Computed values

At the PBE level, TaTi₃O₈ (#71) shows a highest spin moment of any atom of 0.269 μB.

According to PBE, MgSr₂BaGe₂O₈ (#164) has a lowest optical phonon frequency at Γ (imaginary shown as negative) of -100.6 cm⁻¹.